Calculated properties

* monoclinic ordered Ga2Te1.75Se1.25 (space group No. 6): r2SCAN+rVV10 volume 30.6 Å³ per atom
* rhombohedral PdPt3Si4S4 (space group No. 146): r2SCAN+rVV10 density 7.96 g/cm³, energy above competing phases 73 meV/atom, cohesive energy 5.27 eV/atom